Simulation summary

Ti2Nb3Mo4 (space group P-3m1) was studied in r2SCAN, where its compression modulus equals 193 GPa.
Within r2SCAN, HeSc32N32 (space group P-43m) (no spin) is found to have a density of 4.28 g/cm^3 and an atomisation energy per atom of 6.44 eV atom⁻¹.
ScGa15Te8Se32 (space group I-4) was studied in HSEsol, where its computed fundamental gap including spin–orbit effects equals 2.19 eV, its density equals 5.34 g/cm^3 and its energy above the convex hull of competing phases equals 18 meV atom⁻¹.
Within r2SCAN, V3SeCl7 (space group P3m1) is found to have a largest atom-resolved magnetic moment of 1.75 μB, a μ_0M of 0.00 T and a FM stabilisation energy against the most favourable competing order of -3 meV per magnetic atom.
Within the study of adsorption in HSE06 (starting from r2SCAN's structures), La2Ni4AgGe3 (112) (space group P-4m2) is found to have a HSE06 adsorption energy of H of -0.52 eV, a CO adsorption energy (HSE06) of -1.505 eV and a HSE06-calculated ΔE_H* − ΔE_CO* of 0.99 eV.
Within r2SCAN, Sr2Pd12Ga7 (space group P-6) is found to have a formation energy per atom of -0.70 eV atom⁻¹.
Within r2SCAN, Ca3Y2Si3O12 (space group Ia-3d) is found to have a compression modulus of 127 GPa.
Within r2SCAN+rVV10, Cu2CdSiTe3S (001) (space group Cm) (remark: may be polar) is found to have a γ_surf of 0.80 J m-2.